Simulation summary

zirconium monosilicide (I4_1/amd), (110)-oriented surface | r²SCAN | surface energy: 1.63 J/m²
C40 TaSi2 (P6422), (22-43) surface | r²SCAN | surface energy: 2.23 J/m²
RuCoFe2 (Fm-3m), (211)-oriented surface | r²SCAN | surface energy: 2.75 J/m²
CuAlS2 (Pmc21), (010) surface | r²SCAN | surface energy: 0.26 J/m²